First-principles data

When a neutral Be atom on Al's site in clean AlN(11-20) (1.07 nm² cell) is calculated with r2SCAN+rVV10 (remark: this method missed its lab check; includes a rearrangement of the surface), the segregation energy from the fifth atomic layer to the surface layer, negative if favorable is -1.38 eV, the segregation energy from the fifth atomic layer to the second atomic layer (negative if favourable) is -0.35 eV, the ΔE_seg from layer 5 to layer 3 (negative = favourable) is 0.06 eV and the segregation energy from the fifth atomic layer to the fourth atomic layer (negative if favourable) is -0.11 eV.

We ran RPBE//r2SCAN+rVV10 on a neutral Mg atom on Ga's site in bare A face of GaAs(111) reconstructed with 2×2 periodicity (1.66 nm² cell) (remark: r2SCAN+rVV10 missed its lab check; a carrier lies partly on the slab's underside) and found that its surface segregation energy from the fifth atomic layer (negative if favorable) is -0.13 eV and its segregation energy, E(atomic layer 3) − E(atomic layer 5) is -0.17 eV.